Formula & Space group & System & Method & Remark & Result & observed \\
\hline
Pb3SrLi4N4 & No. 121 & - & PET-OMat-S (machine-learned potential) & - & ω_max(Γ) of the simulation cell 674.9 cm-1 & - \\
ordered In0.6Ga0.4P0.4As0.6 & No. 160 & - & MACE-MPA-0+D3(BJ) (machine-learned potential) & - & E_form -0.21 eV per atom & - \\
zinc gallium sulfide & No. 166 & - & HSEsol & - & calculated VBM–CBM gap 2.02 eV & - \\
SnSi3 & P3m1 & (11-20) surface, 4.1 Å film, hydrogen-capped & PBE & - & surface formation energy with respect to the bulk and H2 molecules 0.133 J/m^2 & - \\
ordered Cd0.5Zn0.5Te & No. 156 & copper substituting for cadmium (CuCd) (site 3 of 3), sublattice concentration 1/9 & PBE & - & calculated widest band gap in the vicinity of the Fermi level 0.735 eV; calculated occupied-unoccupied gap 0.000 eV & - \\
2H-plumbous iodide & No. 164 & 2D form, 1L & PBEsol & - & calculated direct band gap 2.844 eV & bulk PbI2 (P-3m1): band gap 2.55 eV \\
Sn2Au & No. 61 & - & PBE & - & E_form -0.14 eV per atom & formation enthalpy -10.14 kcal/mol, or -0.1466 eV/atom (298.15 K) \\
ordered MoTe0.25Se1.75 & - & 2D form & r2SCAN & doubtful & electron affinity χ 4.14 eV & - \\
niobium monophosphide & No. 109 & (110) face, 8.3-Å-thick slab & PBE & - & vacuum work function 3.95 eV & - \\
β-manganese(IV) oxide & - & (001) face, 5.7-Å-thick slab & PBEsol & not the ground state & maximum local spin moment 2.772 μB; electronic DOS in a window of about ±0.2 eV centered on the Fermi energy 0.408 states/eV per atom; spin polarisation near the Fermi level 72.62 % & - \\
MgZr & R-3m & - & WC & - & electronic DOS in a window of about ±0.2 eV centered on the Fermi energy 0.607 states/eV per atom; average electron speed at the Fermi level 4.254 10⁵ m/s & - \\
GaCoAgO3 & No. 31 & (100) face, 6.0-Å-thick slab & r²SCAN+rVV10 & doubtful: it includes the strain energy of another functional's geometry & E_surf 0.90 J/m^2 & - \\